Computed values

Within PET-OMAD-S (machine-learned potential), ordered SbSn0.25Ge1.75 [P2, No. 3] is found to have a highest zone-centre vibration of the computed cell of 170.5 cm⁻¹.